Calculated properties

SCAN predicts that tetragonal YbFCl (space group P4/nmm) (pressurized to 6 GPa) has an onset energy of strong light absorption (abs. coeff. 10/μm) of 8.100 eV, an optical reflectance for 589 nm light of 8.859 %, a refractive index n (λ = 589 nm) of 1.847, a k at 589 nm of 0.000, a refractive index n (λ = 193 nm) of 2.119 and a k at 193 nm of 0.001.

r²SCAN gives monoclinic CdZnSnO4 (space group P2/m) an onset energy of strong light absorption (abs. coeff. 10/μm) of 3.183 eV, an optical reflectance for 589 nm light of 15.01 %, a refractive index n (λ = 589 nm) of 2.263, a k at 589 nm of 0.060, a refractive index n (λ = 193 nm) of 2.215 and a k at 193 nm of 0.668.

DD-RSH-CAM gives hexagonal LaCuS2 (space group P6_3/mmc) an onset energy of strong light absorption (abs. coeff. 10/μm) of 4.474 eV, an optical reflectance for 589 nm light of 13.12 %, a refractive index n (λ = 589 nm) of 2.136, a k at 589 nm of 0.000, a refractive index n (λ = 193 nm) of 2.538 and a k at 193 nm of 0.900.

LAK gives orthorhombic K2O (space group Pnma) an onset energy of strong light absorption (abs. coeff. 10/μm) of 4.195 eV, an optical reflectance for 589 nm light of 8.721 %, a refractive index n (λ = 589 nm) of 1.838, a k at 589 nm of 0.000, a refractive index n (λ = 193 nm) of 1.350 and a k at 193 nm of 0.858.

r²SCAN gives Sn2Cd2S3Se (space group Pmm2) (on the lattice of Pb2Cd2S3Se) an onset energy of strong light absorption (abs. coeff. 10/μm) of 1.844 eV, an optical reflectance for 589 nm light of 33.96 %, a refractive index n (λ = 589 nm) of 3.401, a k at 589 nm of 1.109, a refractive index n (λ = 193 nm) of 1.345 and a k at 193 nm of 1.952.

Experimentally, MoSe2 (2H, P63/mmc) at ambient pressure has a refractive index of 4.83 (at 750 nm, Kramers-Kronig reflectivity). HSE06+D3 predicts that hexagonal MoSe2 (space group P-6m2) (pressurized to 1.5 GPa) has an onset energy of strong light absorption (abs. coeff. 10/μm) of 2.171 eV, an optical reflectance for 589 nm light of 37.88 %, a refractive index n (λ = 589 nm) of 4.186, a k at 589 nm of 0.247, a refractive index n (λ = 193 nm) of 2.189 and a k at 193 nm of 2.311.

rev-vdW-DF2 predicts that orthorhombic BTe (space group Fmm2) has an onset energy of strong light absorption (abs. coeff. 10/μm) of 2.780 eV, an optical reflectance for 589 nm light of 31.26 %, a refractive index n (λ = 589 nm) of 3.536, a k at 589 nm of 0.000, a refractive index n (λ = 193 nm) of 1.379 and a k at 193 nm of 2.425.

In experiments on MoO3 (Pnma), the refractive index is 2.3. HSE gives MoO3-II (space group P2_1/m) an onset energy of strong light absorption (abs. coeff. 10/μm) of 4.321 eV, an optical reflectance for 589 nm light of 17.36 %, a refractive index n (λ = 589 nm) of 2.428, a k at 589 nm of 0.000, a refractive index n (λ = 193 nm) of 1.895 and a k at 193 nm of 1.750.

HSE gives monoclinic Ge2PN3 (space group P2_1) an onset energy of strong light absorption (abs. coeff. 10/μm) of 2.786 eV, an optical reflectance for 589 nm light of 27.19 %, a refractive index n (λ = 589 nm) of 3.179, a k at 589 nm of 0.000, a refractive index n (λ = 193 nm) of 2.468 and a k at 193 nm of 1.728.

HSE predicts that trigonal InAl5P2As4 (space group P3m1) (biaxial ε∥ = -1.5%, (0001) plane) has an onset energy of strong light absorption (abs. coeff. 10/μm) of 3.425 eV, an optical reflectance for 589 nm light of 25.27 %, a refractive index n (λ = 589 nm) of 3.022, a k at 589 nm of 0.006, a refractive index n (λ = 193 nm) of 1.985 and a k at 193 nm of 2.848.

HSE gives NaScTe2 (space group R-3m) an onset energy of strong light absorption (abs. coeff. 10/μm) of 2.304 eV, an optical reflectance for 589 nm light of 29.52 %, a refractive index n (λ = 589 nm) of 3.378, a k at 589 nm of 0.062, a refractive index n (λ = 193 nm) of 1.877 and a k at 193 nm of 1.259.

AK13 gives ScAg2SbS4 (space group P2/m) an onset energy of strong light absorption (abs. coeff. 10/μm) of 1.766 eV, an optical reflectance for 589 nm light of 41.37 %, a refractive index n (λ = 589 nm) of 3.934, a k at 589 nm of 1.580, a refractive index n (λ = 193 nm) of 1.327 and a k at 193 nm of 1.444.

HSE predicts that BaSeF6 (space group C2) has an onset energy of strong light absorption (abs. coeff. 10/μm) of 5.796 eV, an optical reflectance for 589 nm light of 7.238 %, a refractive index n (λ = 589 nm) of 1.736, a k at 589 nm of 0.000, a refractive index n (λ = 193 nm) of 1.823 and a k at 193 nm of 0.774.

HSE gives Li2GeS3 (space group Imm2) an onset energy of strong light absorption (abs. coeff. 10/μm) of 4.372 eV, an optical reflectance for 589 nm light of 15.81 %, a refractive index n (λ = 589 nm) of 2.320, a k at 589 nm of 0.000, a refractive index n (λ = 193 nm) of 2.455 and a k at 193 nm of 1.144.

r²SCAN-L gives monoclinic Mg2CdO3 (space group P2/m) an onset energy of strong light absorption (abs. coeff. 10/μm) of 3.615 eV, an optical reflectance for 589 nm light of 11.67 %, a refractive index n (λ = 589 nm) of 2.038, a k at 589 nm of 0.001, a refractive index n (λ = 193 nm) of 1.927 and a k at 193 nm of 0.713.

r²SCAN gives chalcopyrite MgGeAs2 an onset energy of strong light absorption (abs. coeff. 10/μm) of 1.964 eV, an optical reflectance for 589 nm light of 41.40 %, a refractive index n (λ = 589 nm) of 4.345, a k at 589 nm of 1.043, a refractive index n (λ = 193 nm) of 1.494 and a k at 193 nm of 2.345.